DFT results

crystal & symmetry & case & theory & remark & result \\
\hline
Ru6Al5P & #12 & Zn_Al (site 2 of 3), 1 in 10 & DFT-r2SCAN & - & ΔE_sub 1.8 eV \\
Cu4Al & - & slab model of the (110) surface, about 12 Å thick ({210} on the underlying cubic axes), with Ni for the outermost Cu & DFT-PBEsol & - & near-Fermi-level density of states (DOS, window half-width ≈ 0.2 eV) 0.433 states/eV per atom \\
MgAu3Zn4 & #12 & - & DFT-HSE06 & - & computed band-gap energy 0.0 eV \\
Sc2FeRuCo4C2 & #139 & - & LAK & - & near-Fermi-level density of states (DOS, window half-width ≈ 0.4 eV) 0.407 states/eV per atom; spin polarisation near the Fermi level -34.34 %; maximum atom-resolved spin moment 2.587 μ_B \\
MgZnPb6S8 & #2 & - & DFT-PBEsol & - & ρ 7.027 g cm⁻³; average nearest-neighbour interatomic distance 2.677 Å; a-axis length 6.975 Å; lattice parameter b 8.107 Å; lattice parameter c 8.145 Å; mean interatomic distance between magnesium and its 6 nearest neighbouring atoms 2.673 Å \\
Sc4P3Se & #221 & - & DFT-PBEsol & - & ΔH_f -1.6 eV/atom \\
Ba3ZnNi2O6 & #5 & - & OFR2 & - & maximum atom-resolved spin moment 1.478 μ_B \\
CaAu4Al8Si & #99 & - & DFT-r2SCAN & - & a-axis length 4.232 Å; lattice parameter c 14.49 Å \\
Cr3Si-type V3Pt & - & Bi_V, 1 in 24 & DFT-r2SCAN & - & ΔE_sub 2.4 eV \\
MoSTe & P-6m2 & Br substituting for Te, 1 in 8 & DFT-r2SCAN & doubtful & net spin magnetic moment per cell 0.397 μ_B; maximum atom-resolved spin moment 0.088 μ_B \\
NbCrN & #129 & V_Nb⁰, 24-atom cell & OFR2 & - & near-Fermi-level density of states (DOS, window half-width ≈ 0.4 eV) 0.444 states/eV per atom \\
LaYAgCu & #216 & - & DFT-HSE06 & doubtful: it includes the strain energy of another functional's geometry & ΔH_f -0.2 eV/atom \\
Mg3Y3PdCu2 & P-62m & (10-10) surface, 12.8 Å film & vdW-DF2 & - & workfunction 2.6 eV \\
Mo3VS6Se2 & #6 & v_Se⁰ (next to 1 Mo and 2 V), 24-atom cell, from the pure elements & TPSS & doubtful: it includes the strain energy of another functional's geometry & formation energy E_f 2.1 eV \\
CdIn2SiAs4 & #121 & In_Si⁰, 32-atom cell & r2SCAN+SOC & - & computed largest gap near E_F 0.495 eV; computed electronic gap between occupied and empty levels 0.000 eV \\
MoReS4 & Pmmn & sheet, 1 layer & MACE-MPA-0 (machine-learned potential) & doubtful: it includes the strain energy of another functional's geometry & ΔH_f -0.6 eV/atom \\